DFT results

PET-MAD-S 1.6 (machine-learned potential) predicts that Na6AsPS8 in Pm has an E_f of -0.96 eV per atom.

DFT-r2SCAN gives In6AlP6As in R3m a cell length a of 4.151 angstrom and a lattice parameter c of 71.30 angstrom.